Calculated properties

compound & system & method & remark & gain of s electrons in the atom's sphere (relative to the same atom without the defect) \\
\hline
a-InGaZnO$_{4}$ model prepared by cooling at 270 K/ps & In atom (with a share of the trapped electrons; neighbours O at 2.13 and 2.27 Å; H at 2.34 Å; nearest metal Zn at 2.58 Å; 2.34 Å from the defect) at an O vacancy holding one H (charge -1; as H on metal; the missing O was bonded to 2 In and 2 Zn; nearest metals Zn at 1.7 Å, Zn at 1.9 Å, In at 2.7 Å, In at 2.7 Å and Ga at 3.2 Å) & r²SCAN & a learned potential made the glass; metals trap two of the electrons, and in HSE06 such forms are almost never as stable as charge +1; includes a lasting rearrangement of the glass & 0.35 \\